Calculations on Ag1 O4 S1 [P-1, triclinic] with r²SCAN yield an average volume per atom of 14 Å3/atom.
With r²SCAN, we obtain for Ba7 Na1 Nd4 Zn24 [Cm, monoclinic] a formation energy from the elements of -0.3 eV atom⁻¹.
Calculations on Ag1 Co1 F3 [R-3, rhombohedral] with r2SCAN+U yield a calculated density of 5.35 g/cm3 and an energy above the lowest-energy combination of other phases of 41 meV/atom.
With HSE06+D3, we obtain for Hf2 S1 Se5 Sn2 [Pmn21, orthorhombic] a calculated smallest direct gap of 1.20 eV, a calculated density of 6.84 g/cm3 and an energy above the lowest-energy combination of other phases of 23 meV/atom.
Calculations on Co1 K2 O3 [Cmcm, orthorhombic] with r²SCAN yield a largest site-resolved magnetic moment of 2.79 μB, a Js of 0.00 T and an energy by which FM order is favored over the best competing order of -336.4 meV per magnetic atom.
With PBE, we obtain for Hf3Ir2 [P4/mbm] an average volume per atom of 19 Å3/atom.
With r2SCAN+U+rVV10, we obtain for Br6 Mo1 Rb2 [Fm-3m, cubic] a calculated density of 4.34 g/cm3 and an energy above the lowest-energy combination of other phases of 3 meV/atom.
Calculations on B6 Nb3 U1 [Amm2, orthorhombic] with PBE yield an average volume per atom of 11 Å3/atom.
Calculations on ThUOs2 [R-3m] with PBE yield a formation energy from the elements of -0.2 eV atom⁻¹.
Calculations on Ac4 S1 Te5 [P21/m, monoclinic] with r2SCAN+rVV10 yield an average volume per atom of 36 Å3/atom.
With HSE06, we obtain for AgScTe2 [I-42d] a net magnetic moment μ of 0.0 Bohr magnetons per atom.
With diffusion Monte Carlo on cohesion (with LDA's fixed nodes, against r2SCAN), we obtain for PN2H [P1] a diffusion Monte Carlo correction to the cohesive energy of -0.06 eV atom⁻¹.
With PBEsol, we obtain for Lu2Co9Pt7 [P4/mmm] a formation energy from the elements of -0.4 eV atom⁻¹.
With r²SCAN, we obtain for Ge1 Ir1 La1 Pt1 Si1 [P4/nmm, tetragonal] a calculated density of 11.33 g/cm3, an energy above the lowest-energy combination of other phases of -27 meV/atom, an energy of cohesion of 6.17 eV atom⁻¹ and a N(EF) of 0.34 per eV per atom.
Calculations on BaMg3Te4 [I-42m] with r²SCAN yield a formation energy from the elements of -1.2 eV atom⁻¹.
Calculations on Co1 O6 Sn1 W1 [P42nm, tetragonal] with r2SCAN+U yield an average volume per atom of 11 Å3/atom.